Computed values

We ran r²SCAN on Rb₃NaIrO₄ in No. 15 and found that its Ir spin moment magnitude (with SOC) is 1.12 μB and its O spin moment magnitude (with SOC) is 0.27 μB.
We ran r2SCAN+U on Sr₃CuTa₂O₉ in No. 12 and found that its Cu spin moment magnitude (with SOC) is 0.75 μB.
We ran r2SCAN+U on double perovskite Sr₂CoTeO₆ and found that its Co spin moment magnitude (with SOC) is 2.61 μB.
When CePtSn in No. 189 is calculated with r²SCAN, the Ce spin moment magnitude (with SOC) is 0.99 μB and the total spin mag. moment incl. SO coupling is 1.10 μB per formula unit.